DFT results

monoclinic ordered Sr$_{1.5}$Ca$_{1.5}$Sn$_{5}$ (C2, No. 5)
functional: r2SCAN meta-GGA
mean nearest-neighbour (NN) distance of strontium for a coordination number of 9: 3.480 Å
mean nearest-neighbour (NN) distance of calcium for a coordination number of 9: 3.473 Å

tetragonal barium lanthanum zinc oxide (BaLa$_{2}$ZnO$_{5}$) (I4/mcm, No. 140), strontium replacing barium ($\mathrm{Sr_{Ba}}$), 1 in 4
functional: r2SCAN meta-GGA
substitution energy E$_{sub}$: 0.26 eV

Sc5GeTe4 (I4/m), (100) surface, 9.1 Å film
functional: HSE06 hybrid DFT
theoretical bandgap energy: 0.00 eV

rhombohedral Nb-Al-Co compound Nb$_{24}$Al$_{27}$Co (R$\bar{3}$m, No. 166)
functional: BEEF-vdW
average DOS within approximately ±0.4 eV of the Fermi level: 0.587 states/eV per atom

tetragonal Ti-Hg compound TiHg (P4/mmm, No. 123), (110) surface plane, 12.7 Å film
functional: r2SCAN meta-GGA
surface energy σ: 1.34 J m-2

tetragonal WO3 (P4/ncc), Hf substituting for W, 1 in 8
functional: CAM-B3LYP
remark: doubtful
total magnetic moment per cell: 0.500 μ_B
maximum spin magnetic moment on a single atom: 0.257 μ_B

rhombohedral Ga$_{4}$N$_{3}$P (R3m, No. 160)
functional: HSE06 hybrid DFT
remark: doubtful: it includes the strain energy of another functional's geometry
formation energy: -0.32 eV atom⁻¹

trigonal Na$_{2}$O$_{3}$S (P$\bar{3}$, No. 147), neutral sodium vacancy ($\mathrm{V_{Na}}$) (site 1 of 3), 36-atom cell, from the pure elements
functional: SevenNet-l3i5 (machine-learned potential)
defect formation enthalpy ΔH$_{f}$: 1.94 eV

tetragonal hafnium nickel silicide (HfNi$_{2}$Si$_{2}$) (I4/mmm, No. 139), platinum replacing nickel ($\mathrm{Pt_{Ni}}$), 1 in 10
functional: SCAN
remark: doubtful: it includes the strain energy of another functional's geometry
substitution energy E$_{sub}$: -0.42 eV

monoclinic GaTe, indium replacing tellurium ($\mathrm{In_{Te}}$) (site 3 of 3), 1 in 18
functional: DFT-LDA
remark: doubtful: it includes the strain energy of another functional's geometry
substitution energy E$_{sub}$: 2.43 eV

Rh3Zn2Sb (P-3m1)
functional: DFT (PBEsol)
remark: without LO-TO splitting
maximum zone-center phonon frequency (no LO-TO splitting): 205 1/cm

tetragonal Ir-Rh compound Ir$_{8}$Rh (I4/mmm, No. 139), (100) surface plane, 16.2 Å film
functional: DFT (PBEsol)
surface energy σ: 3.43 J m-2

CoCrP2 (Pmc21), (010) surface, 11.5 Å film
functional: v2-sregTM
magnetic moment: 0.42 Bohr magnetons per atom

orthorhombic magnesium zinc oxide (Mg$_{3}$Zn$_{4}$O$_{7}$) (Imm2, No. 44)
functional: PBEsol+D3
theoretical widest gap in the density of states around E$_{F}$: 1.701 eV
theoretical E$_{LUMO}$ − E$_{HOMO}$: 1.701 eV

PbB2Se4 (I422)
functional: HSE06 hybrid DFT
theoretical bandgap energy: 2.49 eV

cubic platinum gallium germanide (PtGaGe) (F$\bar{4}$3m, No. 216)
functional: optB86b-vdW
average DOS within approximately ±0.2 eV of the Fermi level: 0.332 states/eV per atom
mean Fermi velocity ⟨v$_{F}$⟩: 9.124 10⁵ m/s

rhombohedral zirconium vanadium carbide (ZrV$_{3}$C$_{4}$) (R$\bar{3}$m, No. 166)
functional: PBEsol+DMFT
maximum dynamically screened moment of a d shell in the paramagnetic state: 0.154 μ_B
maximum short-time (τ = 0) d-shell moment: 1.742 μ_B

CoTeI, sheet
functional: HSE06 hybrid DFT
work function Φ: 5.10 eV

PdZn3 (C2/m), neutral Pd vacancy, 32-atom cell
functional: HSE06 hybrid DFT
average DOS within approximately ±0.4 eV of the Fermi level: 0.247 states/eV per atom

cubic Mg-Mn-Au compound MgMnAu$_{2}$ (Fm$\bar{3}$m, No. 225)
functional: PET-OMat-S (machine-learned potential)
bulk modulus: 96 GPa

Ca3Bi2Sb (P63/mcm), (10-10) surface, 7.2 Å film
functional: r2SCAN meta-GGA
remark: doubtful
work function Φ: 3.55 eV

tetragonal Ag-Cu compound AgCu$_{3}$ (P4/mmm, No. 123)
functional: DFT (PBEsol)
average volume per atom: 12.7 A^3/atom

Nb2VWC3 (R3m), neutral W-on-V antisite, 28-atom cell, from the pure elements
functional: DFT (PBEsol)
defect formation enthalpy ΔH$_{f}$: 0.52 eV

orthorhombic AgSScSe$_{2}$Sr (Cmcm, No. 63), neutral antisite selenium on the silver sublattice ($\mathrm{Se_{Ag}}$), 36-atom cell
functional: r2SCAN meta-GGA
total magnetic moment per cell: 0.998 μ_B
maximum spin magnetic moment on a single atom: 0.186 μ_B